DFT results

According to HSE06 on r2SCAN geometries, AlP (F-43m) with Mg on 3.12% of the Al sites (7.6×10²⁰ cm⁻³) (periodic array of neutral dopants, at the undoped r2SCAN lattice, no spin-orbit coupling) (remark: this method missed its lab check) has a calculated change in the band gap on doping (between the host-like band edges) of -0.057 eV.

According to r²SCAN, rutile GeO₂ (P42/mnm) with Mo/(Mo+Ge) = 6.25% (2.2×10²¹ cm⁻³) (periodically repeated neutral dopants, lattice constants fixed at the undoped r2SCAN values, no SOC) (remark: not checked against measurements; other states lie between the host-like edges) has a calculated change in the band gap on doping (between the host-like band edges) of 0.312 eV.

At the r²SCAN level, V-doped SiGe (F-43m, 6.25% of Si sites substituted, 1.5×10²¹ cm⁻³) (ordered alloy, neutral dopants in a periodic supercell, undoped r2SCAN lattice parameters, without SOC) (remark: the same calculation in HSE06 missed its lab check) shows a calculated change in the band gap on doping (between the host-like band edges) of 0.237 eV.

At the LAK on r2SCAN geometries level, zinc-doped GaAlAs₂ (P-4m2) containing 3.4×10²⁰ cm⁻³ of substitutional Zn_Ga (3.12% of that sublattice) (ordered alloy, neutral dopants in a periodic supercell, undoped r2SCAN lattice parameters, without SOC) (remark: the same calculation in HSE06 missed its lab check) shows a calculated change in the band gap on doping (between the host-like band edges) of -0.023 eV.